r²SCAN on HSE06 geometries predicts that Cd at a substitutional site (CdSi) in diamond cubic Si (charge +1, spin 3/2, about Td symmetry, nucleus: Si with 4 Si at 2.35 Å, 7.72 Å from the atom with the most spin, mean of 12 alike) has a N↑ − N↓ in the atom's Voronoi cell of 0.016 electrons.